DFT results

We ran HSEsol on trigonal Ba2CoZnO2S2 in P3m1 ((0001) biaxial strain, ε = +3.6%) and found that its magnetic moment is 0.38 μB per atom.
We ran WC on HfMnCoRh in F-43m and found that its magnetic moment is 1.25 μB per atom.